When the VB/O-terminated diamond(110) interface is calculated with r2SCAN with HSE06 band edges (remark: this method failed its lab check), the φ_Bn is 2.88 eV and the φ_Bp is 2.42 eV.

We ran r2SCAN with HSE06 band edges on WGe2 on β-Ga2O3(001) (remark: this method failed its lab check) and found that its φ_Bn is 0.76 eV and its φ_Bp is 3.42 eV.